DFT results

At the HSE06-D3(BJ)//r2SCAN+rVV10 level, the reaction Hf* + CH3CN(g) → Hf(CH3CN)* at a top Hf atom (originally bonded to already come out onto the surface, 6.3 Å from its site, and has 6 F) on m-HfO₂(1̄11) fluorinated to 18.3 F per nm² (on a reconstructed surface, cell area 1.31 nm²) (remark: not checked against measurements; the surface has many rebuilt forms, and lower ones may exist; the surface is metastable, as it has a lower form) shows a ΔE_rxn for the ligand-uptake step of -1.15 eV. According to r2SCAN+rVV10, free-standing α-Ga₂O₃ in the corundum structure (R3̄c, (011̄2) slab, thickness = 8 cation layers) (indexed with a = 5.0 Å, b = 5.0 Å, c = 13.4 Å, coverage of 3 H₂O per 27 Å² on each surface) (remark: not checked against measurements) has an average Bader charge q of non-cation-bound H₂O at the surface of 0.00 e. At the CCSD(T)//ωB97X-D3(BJ) level, the reaction In(OAc)(g) + e⁻ → In⁺(g) + OAc⁻(g) + e⁻ (remark: not checked against measurements) shows a reaction threshold energy from thermochemistry at 0 K of 6.95 eV. According to a collision-limit estimate on CCSD(T)//PBE0-D3(BJ), the gas-phase reaction [AlMe2(OH)]2 → 2 AlMe2(OH) (remark: not checked against measurements) has a maximum possible log10 k∞ at 200 °C, k∞ in s⁻¹ of -5.1, a maximum possible log10 k∞ at 300 °C, k∞ in s⁻¹ of -0.7 and a maximum possible log10 k∞ at 400 °C, k∞ in s⁻¹ of 2.4. At the RPBE//rev-vdW-DF2 level, the dissociation of adsorbed CH₃C(O)CC(CH₃)O into adsorbed CH₃CCC(CH₃)O and O on the Al/Rh-terminated RhAl(110) surface (remark: not checked against measurements) shows a reaction energy with each species adsorbed separately of -0.08 eV. At the optB88-vdW//rev-vdW-DF2 level, SiBr₃I(ads) on Si-terminated MoSi₂(112), tetragonal phase (remark: the same calculation in rev-vdW-DF2 missed its lab check on binding energies; an adsorbate has partly split) shows a ΔG of adsorption at 200 °C and a pressure of 10 Pa, harmonic adsorbate model of 0.08 eV, a ΔG of adsorption at 300 °C and a pressure of 10 Pa, harmonic adsorbate model of 0.32 eV and a ΔG of adsorption at 400 °C and a pressure of 10 Pa, harmonic adsorbate model of 0.57 eV. According to ωB97M-V without VV10//ωB97X-D3(BJ), gaseous AsBr3 (name: arsenic tribromide) has a permanent electric dipole moment of 1.29 D. At the r2SCAN level, a-InGaZnO (In:Ga:Zn = 1:3:2) with one O atom replaced by F (in place of an O atom that was bonded to Ga at 1.86 and 1.89 Å and In at 2.19 Å, Fermi level at the bottom of the conduction band, with 1/2 F₂ and 1/2 O₂ as references) (remark: a learned potential made the glass; not checked against measurements; one site in one model; in a larger cell the conduction band may take its electrons; includes a lasting rearrangement of the glass) shows an energy required to form the defect in charge state -1 of 0.61 eV. According to HSE06-D3(BJ) on r2SCAN+rVV10 geometries, a parallel bilayer of SnS2 on GaSe in AbbA AbC stacking (sites lettered from the bottom, anions in capitals, strained to a common lattice) (remark: not checked against measurements) has an electrostatic potential of the top vacuum region relative to the bottom one of 0.8 mV. According to r2SCAN, an O atom (bonded to 1 In, 1 Ga and 1 Zn; to 2 In, 1 Ga and 1 Zn without the defect; 2.36 Å from the defect) at an O vacancy holding two H (charge +2; as one H on metal and a hydroxyl; the missing O was bonded to 2 Ga and 1 Zn; nearest metals Ga at 1.8 Å, Zn at 1.9 Å, Ga at 2.4 Å, In at 2.8 Å and Zn at 3.6 Å) in a-InGaZnO₄ obtained at a quenching rate of 270 K ps⁻¹ (remark: not checked against measurements; a learned potential made the glass; includes a lasting rearrangement of the glass; without the cell's charged background, about 0.2 eV higher per unit of positive charge; with the core hole its sign may differ) has an initial-state O 1s core-level shift (CLS) from the mean O binding energy in the defect-free film of 0.51 eV and an O 1s binding energy shift in the initial-state approximation, relative to the same atom without the defect of -0.20 eV. According to ωB97M-V//ωB97X-D3(BJ), the gas-phase dissociative electron attachment e⁻ + ZnEt2(NHMe2) → ZnEt(NHMe2) + C2H5⁻ (remark: not checked against measurements) has a reaction threshold energy from thermochemistry at 0 K of 3.17 eV. At the transition-state theory on r2SCAN+rVV10 level, H2 adsorbed on a full inhibitor layer of butylphosphonic acid (bound by BuPO3H2 → PC4H10O3* + ½ H2; 5.4 per nm²) on bare Cu(111) surface (in-plane cell area 1.48 nm², pressure of the gas 10 Pa) (remark: this method missed its lab check on layers' densities and losses; includes a rearrangement of the surface) shows a log10 θ_eq of the intact molecule at 250 °C, neglecting reactions of -6.7.